originally bare β-Si3N4(10-10) where 2 N were replaced by 3 O at 3.0 per nm², recoil ejection of SiO from the surface, E_kick = 20.83 eV away from the surface along its normal, on SiO as a whole incl. bridging ligands, single run, 1 Si-N, 2 Si-O and 1 O-Si anchoring bonds, Si 1.04 Å below the topmost atom, 1.32 nm² cell, 0 K by r2SCAN molecular dynamics → magnetic moment within the SiO's atomic spheres (at 5.82 fs) 0.00 μB, magnetic moment within the SiO's atomic spheres (at 12.78 fs) 0.00 μB, magnetic moment within the SiO's atomic spheres (at 20.83 fs) 0.17 μB, magnetic moment within the SiO's atomic spheres (at 32.38 fs) 0.72 μB, magnetic moment within the SiO's atomic spheres (at 46.4 fs) 0.36 μB, magnetic moment within the SiO's atomic spheres (at 63.45 fs) 0.55 μB
4H-SiC, Mg on the Si site (Mg_Si), 4H polytype, charge +1, C3v symmetry, local vibrational mode: the 2nd highest of 3, mostly of atoms other than the defect's Mg, degenerate, in a phonon gap by PBEsol at r2SCAN's lattice (remark: its lab check passed, but had no case like this) → harmonic wavenumber 638 cm-1
dimerized Si(100) (2×1) precovered with one H per dimer atom and loaded with an additional 5.1 HCl per nm², recoil ejection of SiH3 from the surface, center-of-mass impulse on SiH3 along the outward normal, with its Si atom 2.39 Å below the highest atom and 1 Si-Si bond to the substrate, cell area 1.18 nm², T = 0 K by HSE06 on r2SCAN geometries (remark: the same calculation in r2SCAN missed its lab check on differences between elements' cohesive energies) → frozen-atom removal energy (to take neutral SiH3 far away with every atom frozen) 2.79 eV
gaseous Ti(NMe2)3(OSiH3)⁻, doublet, anion of: tris(dimethylamido)(siloxo)titanium by ωB97X-D3(BJ) → largest N-Ti-O angle 113 degrees
the aqueous cleavage of the Ge-H bond of GeH2(SiH3)-H (a cluster model of SiGe) by F⁻, 3 further explicit waters, etchant at 1 mol/L, direct path with no adduct by r2SCAN-D4/SMD//B3LYP-D4 (remark: this method missed its lab check; the change with temperature is unreliable; ωB97M-V's barriers for Ge and SiGe are far above those from measured etch rates) → log10 of the Eyring rate per bond in s⁻¹ (80 °C, 1 mol/L of etchant) -11.0
hydroxylated β-Ga2O3(010) (5.8 terminal OH nm⁻², 5.8 bridging OH nm⁻²), reaction O-H* + SiH2Cl2 → O-SiH2Cl* + HCl (first ligand exchange), lateral cell size 1.37 nm² by rev-vdW-DF2//r2SCAN+rVV10 (remark: not checked against measurements; other bonds change too) → reaction energy (from the separated reactants to the separated products) -0.12 eV, reaction energy (from the separated reactants to the adsorbed products, before desorption) -0.44 eV, desorption energy of the gaseous product 0.31 eV
amorphous 3:2:1 indium-gallium-zinc oxide, O atom (bonded to 2 In and 2 Ga; 2.55 Å from the defect) at interstitial H (charge -1; as a hydroxyl; nearest metals Zn at 2.4 Å, Zn at 2.6 Å, Ga at 2.7 Å, In at 2.7 Å and In at 3.0 Å) by HSE06 on r2SCAN geometries (remark: such values missed their lab check; a learned potential made the glass; metals trap two of the electrons, and in HSE06 such forms are almost never as stable as charge +1; includes a lasting rearrangement of the glass) → quadrupole coupling C_Q of ¹⁷O 3.68 MHz
the product complex of the gas-phase ligand exchange IrCl(CO)3 + Al(N(CH3)2)3 → Ir(N(CH3)2)(CO)3 + Al(N(CH3)2)2Cl, singlet by ωB97M-V//ωB97X-D3(BJ) (remark: not checked against measurements) → enthalpy at 298 K relative to the separated reactants -174.1 kJ/mol
amorphous 1:3:6 indium-gallium-zinc oxide, Zn atom (bonded to 4 O; 3.51 Å from the defect) at an O vacancy with one H 2.3 Å away (charge -1; as H on metal; the missing O was bonded to 1 Ga and 3 Zn; the metals nearest to the vacant site are Ga at 1.5 Å, Zn at 1.7 Å, Zn at 1.7 Å, Zn at 2.6 Å and In at 3.4 Å) by DFT-r2SCAN (remark: not checked against measurements; a learned potential made the glass; metals trap two of the electrons, and in HSE06 such forms are almost never as stable as charge +1; without the cell's charged background, about 0.2 eV higher per unit of positive charge; with the core hole its sign may differ) → initial-state Zn 1s binding-energy shift (relative to its element's mean in the defect-free film) -0.26 eV, initial-state Zn 1s binding-energy shift (relative to the same atom without the defect) -0.03 eV
HfZrO4 [P-1, #2], Pt on the Zr site (Pt_Zr), ordered alloy, under the most favorable growth conditions for the defect, Δμ_Pt = 0 eV and Δμ_Zr = -9.04 eV relative to the elemental phases by r2SCAN with HSE06 band edges (remark: not checked against measurements) → formation energy with Fermi level at valence band top (charge +1) 0.49 eV, formation energy with Fermi level at valence band top (charge 0) 1.48 eV, formation energy with Fermi level at valence band top (charge -1) 4.84 eV, formation energy with Fermi level at valence band top (charge -2) 7.36 eV, formation energy with Fermi level at valence band top (charge -3) 12.33 eV, formation energy with Fermi level in mid gap 1.48 eV
(101) α-cristobalite SiO2 bearing 4.9 OCH3 groups per nm², etch step (*O)3Si(OCH3) + HF(g) + NH3(g) → (*O)2SiF(OCH3) + *OH + NH3(g) (HF breaking the Si-O back bond, with NH3 as the proton's relay), 1.63 nm² slab model by HSE06-D3(BJ)//r2SCAN+rVV10 with a ωB97M-V cluster correction (remark: r2SCAN+rVV10 missed its lab check on barriers; a better way to the gas may need less) → overall barrier (largest rise from any state to a later one, desorption included) 1.45 eV
bare Pt(111), C atom (in CO; bonded to O, and to 3 Pt of the surface; one of 2 alike) of the adsorbed product of the step W(CO)5* → W(CO)4* + CO* (earlier: W(CO)6 dissociates at its bond to CO), coverage 0.94 per nm² by r2SCAN+rVV10 (remark: the program warned about the relaxation's electronic state; the product may have lower forms) → bond length C-O 1.18 Å, shortest bond length C-Pt (to the surface) 2.08 Å, longest bond length C-Pt (to the surface) 2.10 Å, height above the adsorbate-free surface's top heavy atom 1.4 Å
Ge [Fd-3m, #227], periodically ordered alloy containing 1 B_Ge per 16 Ge lattice sites, electrically neutral F-43m cell of Ge15B, shear loading along [11-2] on (111), fully relaxed apart from the imposed shear by HSE06 on r2SCAN geometries (remark: on a coarse k-mesh that may miss the band edges) → band gap (from the highest filled to the lowest empty level, so zero if the guest adds carriers, at r2SCAN's highest stress) 0.00 eV
hydroxylated monoclinic HfO2(-111) with terminal and bridging OH densities of 2.3 and 2.3 nm⁻² respectively, band of the antisymmetric C-H stretch of CH2 bonded to C and Si (mixed with the antisymmetric C-H stretch of CH2 bonded to two C; one mode per cell) at the reacting site after the step O-H* + Si(nPr)Cl3 → O-Si(nPr)Cl2* + HCl, A_cell = 1.3 nm² by r2SCAN+rVV10 (remark: the product may have lower forms) → mean length of the stretching bonds 1.097 Å, Cartesian force constant between the bond's two atoms (along the bond) 29.1 eV/Å², share of the named motion in the band 61 %
OsSi [Pm-3m, #221], isolated [111] wire in vacuum, 0.94 nm in diameter,, periodic Os14Si14 cell of 28 atoms, current parallel to the wire, at 300 K by PBEsol + non-self-consistent spin-orbit coupling on rescaled r2SCAN geometries (remark: not checked against measurements) → ballistic conductance (Fermi level shifted by -0.2 eV) 6.96 G₀, ballistic conductance (Fermi level shifted by -0.1 eV) 7.25 G₀, ballistic conductance (Fermi level shifted by +0.1 eV) 4.67 G₀, ballistic conductance (Fermi level shifted by +0.2 eV) 3.72 G₀
amorphous InGaZnO4 quenched at 3 K/ps, O atom (bonded to 1 In, 1 Ga and 2 Zn; 2.90 Å from the defect) at an O vacancy holding one H (charge +1; as H on metal; the missing O was bonded to 1 In, 1 Ga and 1 Zn; nearest metals Ga at 1.9 Å, Zn at 1.9 Å, In at 2.2 Å, Ga at 3.5 Å and Ga at 3.5 Å) by DFT-r2SCAN (remark: not checked against measurements; a learned potential made the glass; without the cell's charged background, about 0.2 eV higher per unit of positive charge; with the core hole its sign may differ) → initial-state O 1s binding-energy shift (relative to its element's mean in the defect-free film) 0.69 eV, initial-state O 1s binding-energy shift (relative to the same atom without the defect) 0.22 eV